Calculated properties

DFT (PBEsol) predicts that the band of the Si-O stretch of OH bonded to Si (mixed with the bend of OH bonded to Si; motion of the slab's own bonds; the lower in wavenumber of 2 such; one mode per cell) at the reacting site before the step O-MoOCl3* + H → O-MoOCl2* + HCl (earlier: MoOCl4 binds at O-H and loses Cl as HCl) on α-cristobalite SiO$_2$(101) slab bearing 4.9 single silanols (≡Si-OH) per square nanometer of surface (1.6 nm² supercell) (remark: such values missed their lab check in r2SCAN+rVV10; less sure, as it couples to atoms that were held) has an ω$_{harm}$ of 843 cm⁻¹.

r²SCAN+rVV10 gives the band of the skeletal bend at C bonded to two C and O (mixed with the rock of CH3 bonded to C; C-C stretch of CH bonded to two C; the highest in wavenumber of 4 such; 2 modes per cell) at the reacting site after the step Si-H* + Ir(acac)3 → Si-Ir(acac)2* + Hacac on Si(100)-(2×1), with one H on each dimer atom (1.2 nm² cell) (remark: the product may have lower forms) an intensity-weighted centroid of the harmonic frequencies of 945 cm⁻¹.

r²SCAN+rVV10 gives the band of the antisymmetric deformation of CH3 bonded to N (the lower in wavenumber of 2 such; one mode per cell) at the reacting site after the step Ti(NMe2)4 → Ti(NMe2)3* + NMe2* on Ru(0001) surface with a (2×2) overlayer of O in hcp hollows at 0.25 ML coverage (1.0 nm² supercell) (remark: such values missed their lab check in r2SCAN+rVV10; the product may have lower forms) an ω$_{harm}$ of 1357 cm⁻¹ and a harmonic frequency with H replaced by D of 972 cm⁻¹.

rev-vdW-DF2 predicts that the band of the symmetric N-C stretch of CH3 bonded to N (one mode per cell) at the reacting site after the step SiMe3(NMe2) → SiMe3* + NMe2* on bare buckled-dimer Ge(100)-p(2×2) surface (1.3 nm² supercell) (remark: the product may have lower forms) has an ω$_{harm}$ of 929 cm⁻¹.

r2SCAN meta-GGA predicts that the aluminum-silicon pair (Al$_{\mathrm{Ga}}$–Si$_{\mathrm{Ga}}$) in gallium nitride (charge +1, Cs symmetry, local vibrational mode: the 6th highest of 9 found about its light atoms, in a phonon gap) (remark: its lab check passed, but had no case like this; further local modes may be missing) has a harmonic vibrational wavenumber of 402 cm⁻¹ and a harmonic frequency with the defect's ²⁸Si replaced by ³⁰Si of 399 cm⁻¹.

HSE06 at r²SCAN's lattice gives C on O's site next to C on O's site in HfO2 (space group Pca21) (charge +1, at a 4-fold site of O, C1 symmetry, local vibrational mode: the only one, mainly a stretch of C-C) (remark: its lab check passed, but had no case like this) a harmonic vibrational wavenumber of 1627 cm⁻¹.

r²SCAN+rVV10 predicts that the band of the Ga-O stretch of OH bonded to Ga (the lower in wavenumber of 2 such; one mode per cell) at the reacting site after the step O-ZrCl3* + H2O → O-ZrCl2(OH)* + HCl (earlier: ZrCl4 binds at O-H and loses Cl as HCl) on amorphous InGaZnO$_4$ with 6.9 OH/nm² (1.2 nm² supercell) (remark: such values missed their lab check in r2SCAN+rVV10; one small patch, and a learned potential made the glass; other bonds also changed, which the equation doesn't show; the product may have lower forms) has an ω$_{harm}$ of 636 cm⁻¹ and a harmonic frequency with H replaced by D of 642 cm⁻¹.

DFT (PBEsol) predicts that the band of the C-C stretch of CH3 bonded to C (mixed with the C-C stretch of C bonded to three C and Ru; the lower in wavenumber of 2 such; one mode per cell) at the reacting site after the step Ru(dmbd)(CO)3 → Ru(dmbd)(CO)2* + CO* (dmbd = 2,3-dimethylbutadiene) on bare Mo(110) (1.1 nm² cell) (remark: such values missed their lab check in r2SCAN+rVV10; the product may have lower forms) has an ω$_{harm}$ of 717 cm⁻¹.